An O atom (neighbours Ga at 1.96 Å (which has 4 O), Zn at 2.04 Å (4 O), Zn at 2.05 Å (4 O), In at 2.12 Å (5 O); 2.32 Å from the defect) at an O vacancy (charge +2; the missing O was bonded to 2 In and 1 Zn; nearest metals Zn at 2.0 Å, In at 2.5 Å, In at 2.6 Å, Zn at 2.8 Å and Zn at 3.0 Å) in non-crystalline InGaZnO4 formed by cooling at 270 kelvin per picosecond was studied in HSE06 on r2SCAN geometries (remark: such values missed their lab check; a learned potential made the glass; includes a lasting rearrangement of the glass), where its quadrupole coupling C_Q of ¹⁷O equals -2.24 MHz and its field-gradient asymmetry η equals 0.48.